formula, symmetry, case, method, "mean lattice thermal conductivity κ_L at 300 K (BTE, machine learning potential) [W m-1 K-1]", "lattice thermal conductivity (LTC) along the highest-LTC direction, MLFF-based BTE, 300 K [W m-1 K-1]", "κ_L along the lowest-κ direction at 300 K (MLIP, BTE) [W m-1 K-1]", "lattice thermal conductivity anisotropy ratio κ_max/κ_min at 300 K (BTE, machine-learned potential)", orientation-averaged phonon thermal conductivity at 300 K excluding phonon-isotope scattering (BTE with MLIP force constants) [W m-1 K-1], "mean relative phonon linewidth at 300 K (BTE, machine-learning potential) [%]"
Be4UO7, F-43m, temperature: 300, "Boltzmann equation in PET-OMat, on a structure that the potential relaxed and DFT didn't", 26.81, 26.81, 26.81, 1.00, 26.87, 0.7
tetragonal Rb₂Cu₂ZrTe₄, P4₂/mcm, temperature: 300, "Boltzmann equation in PET-MAD, on a structure that the potential relaxed and DFT didn't", 1.03, 1.23, 0.63, 1.95, 1.04, 3.0